Simulation summary

an O vacancy near the interface of Al2SiO5 on GaN(0001), 2.6 Å into the amorphous Al2SiO5 from interface 1, the Ga face, (0001), of GaN against Al2SiO5, at a site bonded to 2 Si | TASK (remark: one site in one model; a metastable level in HSE06; a nearby site is lower; a lower state of another sort isn't counted; not converged with the cell's size; the same calculation in HSE06 missed its lab check) | transition level above valence band of GaN (+1/0) 1.51 eV
initially clean rutile SnO2(110) with 2.3 O atoms per nm² each replaced by 2 F atoms, 1.29 nm² cell | r²SCAN+rVV10 (remark: from a provisional projection; sensitive to the slab's thickness) | mean ICOHP of the intact back bonds to O before the modification (surface Sn bonded to 1 F of the added atoms) -4.54 eV | mean ICOHP of the intact back bonds to O after the modification (surface Sn bonded to 1 F of the added atoms) -4.66 eV
SiH2I2(a) → SiH2I(a) + I(a) on Si-terminated NiSi2(111) predosed to a coverage of 7.8 Cl atoms/nm², 1.15 nm² cell | rev-vdW-DF2 (remark: not checked against measurements; the surface itself rearranges; the layer rearranges into a higher form than its reference, and a lower one may exist) | reaction energy (each species adsorbed separately) 1.82 eV
TaN (tantalum nitride) (P-62m), Os in solid solution, rich limits set by the pure elements or spontaneous vacancies, ignoring other compounds | optB86b-vdW on r²SCAN geometries (remark: not checked against measurements; may not be converged with the cell's size; this route is in doubt) | equilibrium activation energy of diffusion as an interstitial, from its most stable site (Ta-rich) 7.14 eV | equilibrium activation energy of diffusion as an interstitial, from its most stable site (N-rich) 9.82 eV
Ge (germanium) (Fd-3m), ordered substitutional alloy with Bi occupying 1/16 of the Ge sites, neutral Ge15Bi cell of symmetry F-43m | PBEsol | mean lattice constant a (of the host's cell) 5.780 Å
aqueous conversion of [Ce(CH4N2O)(H2O)7]³⁺ (dodecahedral, doublet, ligand bound by 1 carbonyl O) to [Ce(CH4N2O)(H2O)6]³⁺ (capped trigonal prismatic, doublet, ligand bound by 1 carbonyl O), balanced by liquid water; ligand, in any protonation state: urea | LC-ωPBE-D3(BJ)/SMD//B3LYP-D4 with no outer waters (remark: not checked against measurements) | standard Gibbs energy change at 25 °C 4.1 kJ/mol
clean (100)-oriented TiN surface, intact adsorbed MoOCl4, coverage 0.86 per nm² | r²SCAN on r²SCAN+rVV10 geometries (remark: partly dissociated, with a bond stretched by over 18%; may be in another magnetic state) | work function with the adsorbate 5.12 eV
Ru(C2H5)Cp(CO)2 adsorbed on Ru(0001) precovered with 7.5 NH per nm², 1.59 nm² cell | rev-vdW-DF2 (remark: this method missed its lab check on clean surfaces; the layer has a lower arrangement that the search missed) | change in adsorption energy from the clean surface (positive if weaker) 0.82 eV
AlN(0001) with 0.75 ML OH and 0.25 ML H2O together capping every top Al atom, surface O atom (bonded to 2 H; accepting an H bond from O, donating 2 H bonds to O; 1.5 Å above the adsorbate-free surface's top heavy atom) beside reacted acetic acid (split into C2H3O2 (on Al) and H (on O)), coverage 1.00 per nm² | r²SCAN ΔSCF on r²SCAN+rVV10 geometries (remark: its lab check passed, but had no case like this; the slab has an unscreened polarization field; the surface is metastable, as it has a lower form; the slab's own field lowers the top's lines by roughly 0.55 eV against the substrate's; other products may be lower) | core-level O 1s binding energy (from the vacuum level of the adsorbate-free surface, calibrated to one measured line) 537.53 eV
hydroxylated α-quartz SiO2(10-10) with 7.6 vicinal silanols nm⁻², etch step (*O)3Si(OH) + HF(g) + HF(g) → (*O)2SiF(OH) + *OH + HF(g) (HF breaking the Si-O back bond, with a second HF as the proton's relay), 1.31 nm² cell | HSE06-D3(BJ)//r²SCAN+rVV10 (remark: r2SCAN+rVV10 missed its lab check on barriers) | activation barrier (from the adsorbed state) 2.00 eV | transition-state energy (relative to the separated reactants) 0.89 eV | reverse barrier (from an intermediate) 0.37 eV
amorphous In2O3, O atom (bonded to 4 In; 3.97 Å from the defect) at an O vacancy holding one H (charge +1; as H on metal; the missing O was bonded to 4 In; nearest metals In at 1.9 Å, In at 2.2 Å, In at 2.2 Å, In at 2.7 Å and In at 3.4 Å) | HSE06 on r²SCAN geometries (remark: such values missed their lab check; a learned potential made the glass) | quadrupole coupling C_Q of ¹⁷O -1.19 MHz
surface step SiH3N(CH3)2* → SiH2N(CH3)2* + H* on the Ni termination of δ-Ni2Si(100) (cell axes b < a < c) covered beforehand with 3.8 N(CH3)2 per nm², 1.05 nm² cell | harmonic transition-state theory on RPBE//rev-vdW-DF2 (remark: the surface itself rearranges; the layer rearranges into a higher form than its reference, and a lower one may exist; may be too fast, as any rise to the separated fragments isn't counted; the reactant is unbound in this method, so this means little) | log10 of the forward rate constant in s⁻¹ (200 °C) 12.9 | log10 of the forward rate constant in s⁻¹ (300 °C) 13.0 | log10 of the forward rate constant in s⁻¹ (400 °C) 13.0